Simulation summary

Compound	System	Functional	Remark	Result
melt-quenched amorphous InGaZnO4 (quench rate 3 K/ps)	O atom (bonded to 1 In, 2 Ga and 1 Zn; 2.69 Å from the defect) at an O vacancy holding one H (charge +1; as H on metal; the missing O was bonded to 1 In, 1 Ga and 1 Zn; nearest metals In at 1.7 Å, Ga at 2.1 Å, Zn at 2.2 Å, Zn at 2.8 Å and Ga at 3.0 Å)	LAK on r2SCAN geometries	such values missed their lab check; a learned potential made the glass	C_Q(¹⁷O) -4.32 MHz
amorphous multicomponent oxide with In, Ga and Zn cations in a mole ratio of 2:1:1	O atom (bonded to 3 In; 3.11 Å from the defect) at an O vacancy holding one H (charge -1; as H on metal; the missing O was bonded to 3 In and 1 Ga; nearest metals In at 1.8 Å, In at 2.4 Å, Ga at 2.6 Å, In at 3.5 Å and In at 3.6 Å)	LAK on r2SCAN geometries	such values missed their lab check; a learned potential made the glass; it may ionize in a larger cell; metals trap two of the electrons, and in HSE06 such forms are almost never as stable as charge +1; includes a lasting rearrangement of the glass	C_Q(¹⁷O) 4.20 MHz
amorphous multicomponent oxide with In, Ga and Zn cations in a mole ratio of 1:1:2	O atom (bonded to 2 In and 2 Zn at 2.02 to 2.29 Å), defect-free, quenched sample 3	DFT-r2SCAN	such values missed their lab check; a learned potential made the glass	C_Q(¹⁷O) 2.86 MHz; η (EFG) 0.27
amorphous multicomponent oxide with In, Ga and Zn cations in a mole ratio of 2:1:3	O atom (bonded to 2 In and 2 Zn; 3.54 Å from the defect) at interstitial H (charge +1; as a hydroxyl; nearest metals Zn at 2.4 Å, Zn at 2.4 Å, In at 2.7 Å, In at 2.8 Å and In at 2.8 Å)	LAK on r2SCAN geometries	such values missed their lab check; a learned potential made the glass	C_Q(¹⁷O) 2.64 MHz
amorphous multicomponent oxide with In, Ga and Zn cations in a mole ratio of 5:1:6	O atom (bonded to 3 In and 1 Zn at 1.92 to 2.33 Å), defect-free, quenched sample 4	HSE06 on r2SCAN geometries	such values missed their lab check; a learned potential made the glass	C_Q(¹⁷O) -2.46 MHz
amorphous oxide of In and Ga in the atomic ratio 2:1	O atom (neighbours Ga at 1.86 Å (which has 4 O), Ga at 1.88 Å (4 O), In at 2.08 Å (5 O); 1.87 Å from the defect) at an O vacancy (charge +2; the missing O was bonded to 3 In and 1 Ga; nearest metals Ga at 2.1 Å, In at 2.4 Å, In at 2.6 Å, Ga at 3.2 Å and In at 3.3 Å)	DFT-r2SCAN	such values missed their lab check; a learned potential made the glass	C_Q(¹⁷O) 5.99 MHz; η (EFG) 0.14
amorphous oxide of Ga and Zn in the atomic ratio 2:1	O atom (bonded to 2 Ga and 1 Zn; 2.53 Å from the defect) at an O vacancy holding two H (charge +2; as one H on metal and a hydroxyl; the missing O was bonded to 3 Ga; nearest metals Ga at 1.6 Å, Ga at 2.0 Å, Ga at 2.3 Å, Zn at 3.1 Å and Ga at 3.2 Å)	LAK on r2SCAN geometries	such values missed their lab check; a learned potential made the glass	C_Q(¹⁷O) 5.35 MHz
amorphous multicomponent oxide with In, Ga and Zn cations in a mole ratio of 3:2:1	O atom (neighbours Ga at 1.92 Å (which has 5 O), In at 2.09 Å (5 O), In at 2.16 Å (6 O), In at 2.47 Å (5 O); 3.69 Å from the defect) at an O vacancy (charge +2; the missing O was bonded to 2 In and 2 Ga; nearest metals In at 2.2 Å, Ga at 2.2 Å, Ga at 2.3 Å, In at 2.4 Å and In at 3.0 Å)	HSE06 on r2SCAN geometries	such values missed their lab check; a learned potential made the glass; includes a lasting rearrangement of the glass	C_Q(¹⁷O) 3.32 MHz; η (EFG) 0.62
amorphous In-Ga-Zn oxide (In:Ga:Zn = 3:1:2)	O atom (bonded to 3 In; 2.10 Å from the defect) at an O vacancy (charge +2; the missing O was bonded to 3 In and 1 Zn; nearest metals In at 2.4 Å, In at 2.4 Å, In at 2.4 Å, Zn at 2.9 Å and In at 3.2 Å)	LAK on r2SCAN geometries	such values missed their lab check; a learned potential made the glass	C_Q(¹⁷O) 3.62 MHz
amorphous In-Ga-Zn oxide (In:Ga:Zn = 2:1:2)	O atom (bonded to 2 In and 2 Zn; 3.76 Å from the defect) at an O vacancy holding one H (charge -1; as H on metal; the missing O was bonded to 1 In, 1 Ga and 2 Zn; nearest metals Ga at 1.5 Å, In at 1.9 Å, Zn at 2.2 Å, In at 3.0 Å and In at 3.6 Å)	DFT-r2SCAN	such values missed their lab check; a learned potential made the glass; metals trap two of the electrons, and in HSE06 such forms are almost never as stable as charge +1	C_Q(¹⁷O) -1.92 MHz; η (EFG) 0.25